DFT results

Within DFT-r2SCAN, the Nb2CN (11-20) surface (P3m1) (t_film = 4.6 Å) is found to have a density of electronic states g(E) within roughly 0.2 eV on either side of the Fermi level of 0.473 states/eV per atom.
the ordered Cd0.75Zn0.25S0.5Se0.5 (010) surface (Amm2) (t_film = 15.8 Å) was studied in TASK, where its VBM depth below vacuum equals 5.16 eV.
An As atom occupying a Sb lattice site (AsSb) (site 2 of 8) in ordered In0.125Ga0.5Al0.375Sb (Cm) (substitution level 1/24) was studied in r2SCAN+SOC (remark: doubtful: it includes the strain energy of another functional's geometry), where its substitution energy E_sub equals -0.53 eV.
Within HSEsol, the (100) surface of Ni3B (Cmcm) (4.1 Å film) is found to have a work function φ of 4.93 eV.